{"compound": "GaAlSTe2", "space_group": "Cc", "method": "PBEsol", "volume [Å³/atom]": 28}
{"compound": "AuIr2Mg3Y3(10-10) surface", "space_group": "P-62m", "system": "19.1 Å film", "method": "r²SCAN+SOC", "work function [eV]": 3.0}
{"compound": "scandium(III) selenide", "space_group": "P-3m1", "method": "rev-vdW-DF2", "remark": "without LO-TO splitting", "top optical phonon [cm-1]": 287}
{"compound": "Br4Cl2Cs2Po", "space_group": "I4/mmm", "method": "PBEsol", "elastic constant C33 [GPa]": 16.58, "elastic constant C44 [GPa]": 6.93, "Poisson's ratio (Hill average)": 0.265, "longitudinal speed of sound in a polycrystal [km/s]": 2.037, "transverse speed of sound in a polycrystal [km/s]": 1.151, "elastic Debye temperature [K]": 116.2}
{"compound": "Ba2Ca3Sr2", "space_group": "R-3m", "system": "Ca-site Hf (next to 3 Ba, 1 Ca and 4 Sr), 1 in 12", "method": "PBEsol", "density of states within about 0.4 eV of the Fermi level [states/eV per atom]": 1.474}
{"compound": "Al2AsP", "space_group": "R3m", "system": "neutral P on the As site (site 2 of 4), 48-atom cell, from the pure elements", "method": "MACE-MPA-0 (machine-learned potential)", "defect formation energy [eV]": -0.4}
{"compound": "NbW4(100) surface", "space_group": "C2/m", "system": "19.4 Å film", "method": "HSE06", "theoretical band gap [eV]": 0.0}
{"compound": "CuLi5O4", "system": "(100)-oriented film, about 10 Å thick (on the ordered crystal's own axes)", "method": "HSE06", "theoretical band gap [eV]": 2.7}
{"compound": "GaNiSc2(110) surface", "space_group": "P4/mmm", "system": "6.8 Å film", "method": "HISS", "theoretical band gap [eV]": 0.0}
{"compound": "ReS9TeW4", "space_group": "Cm", "method": "LDA", "net moment [μB/atom]": 0.0}
{"compound": "InPd4Sc2Zn", "space_group": "R-3m", "method": "r²SCAN+SOC", "density of states within about 0.4 eV of the Fermi level [states/eV per atom]": 0.510}
{"compound": "Au2PSr", "space_group": "I-4m2", "method": "SevenNet-0 (machine-learned potential)", "lowest optical phonon at the zone centre (negative if imaginary) [cm⁻¹]": 40.31}
{"compound": "Cu8Pt2Ti", "space_group": "Cm", "method": "EAM (force field)", "shear modulus (Hill average) [GPa]": 41.39, "Young's modulus (Hill average) [GPa]": 112.4, "highest zone-centre vibration of the computed cell [cm⁻¹]": 318.4, "energy of mixing from Cu8Ti3 and Cu8Pt3 in the C2/m structure [meV/atom]": 13.39, "Poisson's ratio (Hill average)": 0.358, "longitudinal speed of sound in a polycrystal [km/s]": 4.008}
{"compound": "Au2Sn2Sr3", "space_group": "C2/m", "system": "neutral vacant Sn site, 28-atom cell, from the pure elements", "method": "PET-OMat-S (machine-learned potential)", "defect formation energy [eV]": 1.2}
{"compound": "Au6CuAgSn6", "space_group": "R3", "method": "HSE06", "theoretical band gap [eV]": 0.0}
{"compound": "Au5Mg2Pd5", "space_group": "C2/m", "system": "neutral vacant Mg site, 36-atom cell, from the pure elements", "method": "PBEsol", "defect formation energy [eV]": 3.0}
{"compound": "nickel(II) telluride", "space_group": "R3m", "system": "Te-site S, 1 in 15", "method": "SevenNet-l3i5 (machine-learned potential)", "substitution energy [eV]": -0.1}
{"compound": "stannite Cu2CdSiTe4", "space_group": "I-42m", "system": "(100) surface, 12.2 Å film", "method": "LDA", "ionization energy [eV]": 5.3}
{"compound": "corundum-type indium oxide", "space_group": "R-3c", "system": "In-site Be, 1 in 12", "method": "MACE-MPA-0 (machine-learned potential)", "substitution energy [eV]": 0.5}
{"compound": "AgAl8CuW2", "space_group": "P312", "method": "r²SCAN+SOC", "density of states within about 0.4 eV of the Fermi level [states/eV per atom]": 0.464}
{"compound": "NbPdTa", "space_group": "P4/nmm", "system": "neutral Nb on the Ta site, 24-atom cell, from the pure elements", "method": "rMS-RPBEl", "remark": "doubtful: it includes the strain energy of another functional's geometry", "defect formation energy [eV]": 0.1}
{"compound": "Cl2Cs2I2Sn(100) surface", "space_group": "I4/mmm", "system": "5.5 Å film", "method": "HSE06", "surface energy [J/m2]": 0.1}
{"compound": "Fe2Pt5Pd5", "space_group": "C2/m", "system": "neutral Pt-on-Pd antisite (next to 2 Fe, 5 Pd and 5 Pt), 36-atom cell", "method": "PBEsol", "density of states within about 0.4 eV of the Fermi level [states/eV per atom]": 0.981, "spin polarisation near the Fermi level [%]": -9.64, "net spin moment of the cell [μB]": 26.32, "largest spin moment on one atom [μB]": 3.238}
{"compound": "Hg2Zn3Se3Te2", "space_group": "Cm", "system": "(010) surface, 8.5 Å film", "method": "Stillinger-Weber (force field)", "surface energy [J/m2]": 0.7}
{"compound": "Ge2HfSb2Sc", "space_group": "Imma", "method": "TM", "density of states within about 0.4 eV of the Fermi level [states/eV per atom]": 0.442}
{"compound": "LaNiSc2", "space_group": "P4/mmm", "system": "Ni-site Mn, 1 in 8", "method": "AM05", "density of states within about 0.4 eV of the Fermi level [states/eV per atom]": 1.232}
{"compound": "Cd3PbSe2Te2", "space_group": "Amm2", "method": "PET-OMat-S (machine-learned potential)", "volume [Å³/atom]": 34}
{"compound": "Ir2MoNi6Rh6W", "space_group": "I-42m", "method": "HSE06", "remark": "doubtful: the cell isn't fully relaxed", "energy of formation [eV/atom]": -0.1}
{"compound": "AlO6ScY2(11-20) surface", "space_group": "R-3", "system": "5.5 Å film", "method": "N12", "electron affinity [eV]": 2.1}
{"compound": "AlAs2In3Sb2", "space_group": "Cm", "system": "Sb-site Ge (site 1 of 4), 1 in 8", "method": "r²SCAN", "lattice constant a [Å]": 28.88, "lattice constant b [Å]": 4.349, "lattice constant c [Å]": 7.632, "mean distance from the doped site to its 4 nearest neighbours [Å]": 2.596, "change in volume per atom [%]": -1.373}
{"compound": "VPd4Cu3", "space_group": "Pmma", "method": "PBEsol", "lattice constant a [Å]": 8.631, "lattice constant b [Å]": 5.471, "lattice constant c [Å]": 4.458}
{"compound": "Ga3BN4", "space_group": "P-43m", "method": "rSCAN", "remark": "doubtful: it includes the strain energy of another functional's geometry", "energy of mixing from GaN and BN in the F-43m structure [meV/atom]": 219.8}